Calculated properties

According to r2SCAN+D3(BJ)-ATM, the (100) surface of BaI4 (P-1) (23.0 Å film) (remark: doubtful: it includes the strain energy of another functional's geometry) has a specific surface energy of 0.21 J m⁻².